TiN/o-Hf0.5Zr0.5O2/TiN stack in short circuit ((001)-oriented Pca2_1 film, Ti-terminated (111) electrodes), 8 cation planes thick, ordered alloy, rock-salt TiN strained to fit the film, abrupt single-domain model, polarization counted from cubic fluorite, with Zr in place of all the outermost cations at its top interface, polarized away from the top interface, at the interface that the polarization points toward by r2SCAN+rVV10 (remark: not checked against measurements; the film became distorted at an interface; the film reconstructed here) -> number of contacts from film O to electrode Ti, normalized by interface area 22.7 per nm², closest O(film)···Ti(electrode) contact 2.09 Å, mean contact distance d(O_film–Ti_electrode) 2.18 Å, number of contacts from film Hf to electrode Ti, normalized by interface area 12.6 per nm², closest Hf(film)···Ti(electrode) contact 2.86 Å, mean contact distance d(Hf_film–Ti_electrode) 3.27 Å